According to r2SCAN ΔSCF on r2SCAN+rVV10 geometries, a C atom (in a molecule with no bond to the surface; bonded to 2 H and 2 C; one of 2 alike) of intact adsorbed BuNH2 on SiO$_2$ (amorphous, 4.1 surface OH per nm²) (coverage = 0.69/nm2) (remark: its lab check passed, but had no case like this; one small patch, and a learned potential made the glass; the surface is metastable, as it has a lower form) has a C 1s binding energy (referenced to the vacuum level of the adsorbate-free surface, calibrated to one measured line) of 289.87 eV.